Calculated properties

With a collision-limit estimate on ωB97M-V//PBE0-D3(BJ), we obtain for the gas-phase reaction MoO2Cl2 → MoO2Cl + Cl (remark: not checked against measurements) an upper bound on log10(k∞/s⁻¹) at 200 °C of -26.8, an upper bound on log10(k∞/s⁻¹) at 300 °C of -19.1 and an upper bound on log10(k∞/s⁻¹) at 400 °C of -13.7.